First-principles data

Task: estimate the DFT-HSE06 result for diaboleite (H4Pb2CuO4Cl2).
Answer: lattice constant a 5.897 Å and lattice constant c 5.590 Å
In experiments on it, a = 5.87, c = 5.494 Å (diaboleite).